Simulation summary

Crystal  Case  Theory  Remark  Hf 4f7/2 core-level binding energy (CLBE, from the surface's pre-adsorption vacuum level, aligned to one measured peak) [eV]
(-111)-oriented monoclinic HfO2 after surface hydroxylation (2.3 × 10¹⁴ terminal and 2.3 × 10¹⁴ bridging OH groups/cm²)  surface Hf atom (bonded to 6 O, and to O of the adsorbate; 1.9 Å below the adsorbate-free surface's top heavy atom) beside intact adsorbed N2O, surface coverage 0.76 nm⁻²  HSE06 ΔSCF on r²SCAN+rVV10 geometries  its lab check passed, but had no case like this; its calibration, in a metal, may not carry over; less sure for a transition metal in a compound  21.53